Calculated properties

Formula	Space group	System	Method	Remark	Result
SiO2/Si0.75Ge0.25(110) strained to Si	-	Si atom (bonded to 1 F at 1.62 Å and 3 Si at 2.34 to 2.37 Å; bonded to the added F; 1.0 Å into the Si0.75Ge0.25 from the interface) at a Si dangling bond (backed by three Si, a centre of the Pb family) with added F (charge 0; 0.3 Å into the Si0.75Ge0.25 from the interface) in a stack	r2SCAN ΔSCF on HSE06 geometries	atoms' shifts narrowly missed their lab check; one small model of the interface; the frozen core made Si's shifts 12% too large in test molecules	ΔE_B(Si 2p) relative to the same atom in the defect-free system 0.95 eV
cubic ordered Mg0.25Zn0.75Se	P-43m	Co at an interstitial site (Co_i), alloy with an ordered atomic arrangement	r2SCAN with HSE06 band edges	a lower state may be missing; less sure for a partly filled d or f shell; the host's gap may be too narrow	E(+2/+1) - E_VBM 0.69 eV; E_CBM - E(+2/+1) 1.95 eV; E(+1/0) - E_VBM 2.54 eV; E_CBM - E(+1/0) 0.10 eV
bare TiSi2 (001) substrate (C54 phase)	-	C atom (bonded to 3 H and C; one of 4 alike) of intact adsorbed Hf(NEtMe)4, coverage = 0.64/nm2	r2SCAN ΔSCF on r2SCAN+rVV10 geometries	not checked against measurements; the thin slab distorts; the surface is metastable, as it has a lower form	initial-state part of the C 1s shift (relative to C bonded to 3 H and C in gaseous Hf(NEtMe)4, after adding the adsorbate-free surface's work function) 0.82 eV
hexagonal La2O3(0001), clean at the outset, after O→Br exchange of 0.8 O per nm² with 2 Br per O removed	-	simulation cell with a 1.20 nm² cross-section parallel to the surface	RPBE//r2SCAN+rVV10	-	vacuum level shift relative to the unmodified surface, referenced to the electrostatic potential deep in the slab 0.82 eV